TaSiC2 [P3m1] / DFT (LDA) (remark: doubtful) / density of states within about 0.4 eV of the Fermi energy: 0.179 states/eV per atom